| formula | case | method | remark | result |
|---|---|---|---|---|
| outward boron transport at the (110)-oriented copper surface | 1.8 B atoms/nm², from its most stable site up to 2.15 Å deep to that on the surface | BEEF-vdW + harmonic transition-state theory on rescaled rev-vdW-DF2 geometries and vibrations | not checked against measurements; a host atom moved far off its site; the saddle leads to a state with a displaced host atom | base-10 logarithm of the rate constant in s⁻¹ at 200 °C 10.1; base-10 logarithm of the rate constant in s⁻¹ at 300 °C 10.6; base-10 logarithm of the rate constant in s⁻¹ at 400 °C 10.9 |
| TeO₂ (amorphous) | reaction Te-O + H2O → Te-OH + H-O of one molecule with one Te-O bond, at one 1.86 Å bond picked as typical, with the attacked Te bonded to 4 O, and the leaving O to 2 Te at an angle of 156° to the bond | transition-state theory on r²SCAN+rVV10 | not checked against measurements; a learned potential made the glass; other bonds change too; may be several orders of magnitude too high; no tunnelling or back reaction | log10(k/s⁻¹) at 25 °C, with the molecule already next to the bond -15.6; decadic logarithm of the rate in s⁻¹, normalised per bond, with the dissolved molecules in equilibrium with 1 bar of gas at 25 °C -17.7 |
| inward diffusion of F at the Ru(10-10) surface | 1.4 F atoms/nm², from its most stable site up to 2.15 Å deep to that 2.15 to 4.3 Å deep | r²SCAN+rVV10 + harmonic transition-state theory on rescaled rev-vdW-DF2 geometries and vibrations | not checked against measurements; a host atom moved far off its site | base-10 logarithm of the rate constant in s⁻¹ at 200 °C -14.3; base-10 logarithm of the rate constant in s⁻¹ at 300 °C -9.7; base-10 logarithm of the rate constant in s⁻¹ at 400 °C -6.4 |
| outward migration of atomic fluorine at the silicon-terminated (011) surface of IrSi | axes b < a < c, the most weakly bound atom of an adsorbed layer of 5.1 F atoms/nm² (4 per cell), with the others left on the surface, from its most stable site up to 2.15 Å deep to that on the surface | r²SCAN+rVV10 + harmonic transition-state theory on rescaled rev-vdW-DF2 geometries and vibrations | not checked against measurements; a host atom moved far off its site; a lower route may have been missed | base-10 logarithm of the rate constant in s⁻¹ at 200 °C -7.0; base-10 logarithm of the rate constant in s⁻¹ at 300 °C -3.6; base-10 logarithm of the rate constant in s⁻¹ at 400 °C -1.1 |
| inward diffusion of O at the Si/Ti-terminated Ti5Si3(0001) surface | 2.1 O atoms/nm², from its most stable site up to 2.15 Å deep to that 2.15 to 4.3 Å deep | BEEF-vdW + harmonic transition-state theory on rescaled rev-vdW-DF2 geometries and vibrations | not checked against measurements | base-10 logarithm of the rate constant in s⁻¹ at 200 °C -14.8; base-10 logarithm of the rate constant in s⁻¹ at 300 °C -9.9; base-10 logarithm of the rate constant in s⁻¹ at 400 °C -6.6 |
| inward S diffusion at Ta(110) | 1.6 S atoms/nm², from its most stable site on the surface to that up to 2.15 Å deep | r²SCAN+rVV10 + harmonic transition-state theory on rescaled rev-vdW-DF2 geometries and vibrations | not checked against measurements; the saddle leads to a state with a displaced host atom | base-10 logarithm of the rate constant in s⁻¹ at 200 °C -23.8; base-10 logarithm of the rate constant in s⁻¹ at 300 °C -17.5; base-10 logarithm of the rate constant in s⁻¹ at 400 °C -13.1 |
| Si₄₀O₇₀ model of amorphous SiOₓ with x = 1.75 | reaction Si-Si + H2 → Si-H + H-Si of one molecule with one Si-Si bond, at one 2.33 Å bond picked for a low transition state and as typical, with the attacked Si bonded to 3 O and 1 Si, and the leaving Si to 2 O and 2 Si at angles of 103°, 113° and 114° to the bond | transition-state theory on r²SCAN+rVV10 | not checked against measurements; the glass is a bond-switching model; other bonds change too; may be several orders of magnitude too high; no tunnelling or back reaction | log10(k/s⁻¹) at 25 °C, with the molecule already next to the bond -30.4; decadic logarithm of the rate in s⁻¹, normalised per bond, with the dissolved molecules in equilibrium with 1 bar of gas at 25 °C -32.9 |
| B out-diffusion at the Mo/Si-terminated tetragonal MoSi₂(110) surface | 1.9 B atoms/nm², from its most stable site 2.15 to 4.3 Å deep to that up to 2.15 Å deep | RPBE + harmonic transition-state theory on rescaled rev-vdW-DF2 geometries and vibrations | not checked against measurements; a lower minimum on the inner side makes the barrier from there higher; the saddle leads to a state with a displaced host atom | base-10 logarithm of the rate constant in s⁻¹ at 200 °C 1.4; base-10 logarithm of the rate constant in s⁻¹ at 300 °C 3.5; base-10 logarithm of the rate constant in s⁻¹ at 400 °C 4.9 |
| outward migration of atomic fluorine at the silicon-terminated (110) surface of Mo₃Si | the most weakly bound atom of an adsorbed layer of 10.3 F atoms/nm² (7 per cell), with the others left on the surface, from its most stable site 2.15 to 4.3 Å deep to that up to 2.15 Å deep | RPBE + harmonic transition-state theory on rescaled rev-vdW-DF2 geometries and vibrations | not checked against measurements | base-10 logarithm of the rate constant in s⁻¹ at 200 °C 10.4; base-10 logarithm of the rate constant in s⁻¹ at 300 °C 10.8; base-10 logarithm of the rate constant in s⁻¹ at 400 °C 11.2 |
| inward diffusion of C at the Si/Ti-terminated C54-TiSi2(131) surface | axes a < b < c, 1.4 C atoms/nm², from its most stable site on the surface to that up to 2.15 Å deep | BEEF-vdW + harmonic transition-state theory on rescaled rev-vdW-DF2 geometries and vibrations | not checked against measurements; the highest saddle may be that of a move along the surface; rough, as the saddle is mainly a motion of other atoms; the saddle leads to a state with a displaced host atom | base-10 logarithm of the rate constant in s⁻¹ at 200 °C 6.1; base-10 logarithm of the rate constant in s⁻¹ at 300 °C 7.2; base-10 logarithm of the rate constant in s⁻¹ at 400 °C 8.1 |
| a-SiBCN containing 8 at.% H (Si₂₈B₂₄N₅₄C₈H₁₀ cell) | reaction B-N + HBr → B-Br + H-N of one molecule with one B-N bond, at one 1.44 Å bond picked as typical, with the attacked B bonded to 2 N and 1 C, and the leaving N to 2 B and 1 Si at angles of 98° and 129° to the bond | transition-state theory on r²SCAN+rVV10 | not checked against measurements; the glass is a bond-switching model; this glass's gap and easiest reactions may be those of defects; the attacked bond doesn't fully break; no tunnelling or back reaction | log10(k/s⁻¹) at 400 °C, with the molecule already next to the bond 11.8; decadic logarithm of the rate in s⁻¹, normalised per bond, with the dissolved molecules in equilibrium with 1 bar of gas at 400 °C -13.6; log10(k/s⁻¹) at 900 °C, with the molecule already next to the bond 12.4; decadic logarithm of the rate in s⁻¹, normalised per bond, with the dissolved molecules in equilibrium with 1 bar of gas at 900 °C -5.7 |
| outward migration of atomic oxygen at the silicon-terminated (021) surface of ZrSi₂ | axes c < a < b, the most weakly bound atom of an adsorbed layer of 9.8 O atoms/nm² (6 per cell), with the others left on the surface, from its most stable site up to 2.58 Å deep to that on the surface | rev-vdW-DF2 + harmonic transition-state theory | not checked against measurements; metastable, as a structure with a displaced host atom lies lower; magnetic, but relaxed without spin | base-10 logarithm of the rate constant in s⁻¹ at 200 °C 9.6; base-10 logarithm of the rate constant in s⁻¹ at 300 °C 10.2; base-10 logarithm of the rate constant in s⁻¹ at 400 °C 10.6 |
| out-diffusion of F at the δ-Ni₂Si(100) surface terminated by Ni | axes b < a < c, the most weakly bound atom of an adsorbed layer of 9.6 F atoms/nm² (5 per cell), with the others left on the surface, from its most stable site up to 2.15 Å deep to that on the surface | BEEF-vdW + harmonic transition-state theory on rescaled rev-vdW-DF2 geometries and vibrations | not checked against measurements; the layer reconstructs the surface, and other reconstructions may be lower; a whole plane shifted sideways, so it may depend on the slab's size; the saddle leads to a state with another adatom moved | base-10 logarithm of the rate constant in s⁻¹ at 200 °C 10.6; base-10 logarithm of the rate constant in s⁻¹ at 300 °C 11.0; base-10 logarithm of the rate constant in s⁻¹ at 400 °C 11.2 |
| As₂Se₃ (amorphous) | reaction As-As + H2 → As-H + H-As of one molecule with one As-As bond, at one 2.54 Å bond picked as typical, with the attacked As bonded to 2 Se and 1 As, and the leaving As to 2 Se and 1 As at angles of 86° and 96° to the bond | transition-state theory on r²SCAN+rVV10 | not checked against measurements; a learned potential made the glass; may be several orders of magnitude too high; no tunnelling or back reaction | log10(k/s⁻¹) at 25 °C, with the molecule already next to the bond -14.4; decadic logarithm of the rate in s⁻¹, normalised per bond, with the dissolved molecules in equilibrium with 1 bar of gas at 25 °C -23.1 |
| amorphous silicon oxycarbide with 9% C and no H (modelled as Si42C10O64) | reaction Si-C + H2S → Si-SH + H-C of one molecule with one Si-C bond, at one 1.97 Å bond picked for a low product, with the attacked Si bonded to 3 O and 1 C, and the leaving C to 4 Si at angles of 100°, 110° and 111° to the bond | transition-state theory on r²SCAN+rVV10 | not checked against measurements; the glass is a bond-switching model; may be several orders of magnitude too high; the highest of 2 saddles; no tunnelling or back reaction | log10(k/s⁻¹) at 25 °C, with the molecule already next to the bond -26.7; decadic logarithm of the rate in s⁻¹, normalised per bond, with the dissolved molecules in equilibrium with 1 bar of gas at 25 °C -27.1 |
| inward H diffusion at Mo(111) | 1.9 H atoms/nm², from its most stable site on the surface to that up to 2.15 Å deep, no tunneling | r²SCAN+rVV10 + harmonic transition-state theory on rescaled rev-vdW-DF2 geometries and vibrations | the same calculation in rev-vdW-DF2 missed its lab check; run without spin, though it may be magnetic | base-10 logarithm of the rate constant in s⁻¹ at 200 °C -4.2; base-10 logarithm of the rate constant in s⁻¹ at 300 °C -1.2; base-10 logarithm of the rate constant in s⁻¹ at 400 °C 0.9 |